Calculated properties

- monoclinic ZrO<sub>2</sub>, (N<sub>O</sub> + Cl<sub>O</sub>) complex, charge +3, spin 1/2, on the O site with 3 Zr at a mean 2.09 Å and the O site with 3 Zr at a mean 2.09 Å, about C1 symmetry, nucleus: Zr with 6 O at 2.07 to 2.34 Å and 1 N at 2.26 Å, 2.26 Å from the atom with the most spin: DFT-HSE06 (remark: the isotropic part is numerically unsure by about 3 MHz; the isotropic part lacks core polarization) ⁹¹Zr hyperfine interaction tensor eigenvalue closest to zero 4.93 MHz, ⁹¹Zr principal hyperfine coupling constant of intermediate magnitude 6.59 MHz, ⁹¹Zr principal hyperfine coupling constant of largest magnitude 8.15 MHz